Simulation summary

| Formula | Symmetry | System | Method | Remark | Result |
|---|---|---|---|---|---|
| GeSiO₄ | P-42₁m | Al at the Ge position (AlGe), 1 out of 4 | LAK | - | calculated maximum gap around the Fermi energy 4.499 eV; calculated gap between the highest occupied and lowest unoccupied levels 0.000 eV |
| ZnHg₃MgTe₅ | Imm2 | neutral Hg vacancy defect (VHg) (site 1 of 3), supercell size: 30 atoms, reference: pure elements | PBEsol | - | formation energy 1.93 eV |
| Ga₃PSb₂(1 0 0) slab | I-4m2 | d_slab = 8.5 Å | PBE | - | γ_surf 0.46 J m⁻² |
| ZnCs₃Br₅ | I4/mcm | Cu at the Zn position (CuZn), 1 out of 4 | LDA | - | net spin magnetic moment per cell 1 μB; largest local spin magnetic moment μ_spin 0.372 μB |
| Sn₂HfS₆ | C2/m | 2D sheet, N = 2 layers | LDA | - | mh* (harmonic average over directions) 0.374 m0 |
| CuPd₂Li(1 1 0) slab | Fm-3m | d_slab = 4.2 Å | PBE | - | mean nearest-neighbor separation 2.586 Å; slab thickness between the outermost nuclei 2.774 Å; shortest nearest-neighbor distance 2.560 Å |
| TiWO₄ | Pmma | - | r2SCAN | - | mean density of states in a window of roughly ±0.4 eV centred on EF 0.337 states/eV per atom |
| Ni₃PdSi₄ | P2₁/m | neutral O at an interstitial site (Oᵢ), simulation box of 32 atoms | r2SCAN | - | mean density of states in a window of roughly ±0.4 eV centred on EF 0.300 states/eV per atom |
| Sr₃Ba₃K₂(11-20) slab | R3m | d_slab = 3.5 Å | PBE | - | calculated energy band gap 0.00 eV |
| Si₆Ge₅C | P1 | - | PBEsol | doubtful: the cell and its end members may not have kept one structure | ΔH_mix relative to SiGe (Cmc21) and SiC (Cmc21) 31.87 meV/atom |
| Ta₂W₂SeSTe₆ | Pm | - | r2SCAN | doubtful: it includes the strain energy of another functional's geometry | ΔH_mix relative to WTaSeTe₃ (Pm) and WTaSTe₃ (Pm) 2.032 meV/atom |
| AuCuLi₂O₂ | Fmmm | - | SevenNet-0 (machine-learned potential) | - | formation energy from the elements -1.12 eV atom⁻¹ |